Calculations on the (111) surface of monoclinic Ag2 Cd1 Se3 Si1 Te1 in Cm, No. 8 with r²SCAN+rVV10 yield a specific surface energy of 0.42 J/m^2.